Computed values

CeFeGe<sub>3</sub> in I4mm, P = 2.5 GPa
functional: LDA
mean atomic volume: 17 Å^3/atom

FeNiRh in I4mm
functional: PBEsol
mean atomic volume: 12 Å^3/atom

NiRu<sub>2</sub> in I4/mmm
functional: PBEsol
heat of formation: 0.1 eV/atom

LiPtSiY in F-43m
functional: r²SCAN
heat of formation: -0.9 eV/atom